Simulation summary

Formula, Case, Theory, Combined contribution of all aluminum atoms to the net spin magnetisation [electrons], Combined contribution of all calcium atoms to the net spin magnetisation [electrons], Combined contribution of all nitrogen atoms to the net spin magnetisation [electrons], Combined contribution of all zirconium atoms to the net spin magnetisation [electrons]
wurtzite aluminum nitride, "Zr_Al–Ca_Al center, charge -1, spin 1/2, about Cs symmetry", r²SCAN on HSE06 geometries, 0.18, 0.03, 0.27, 0.51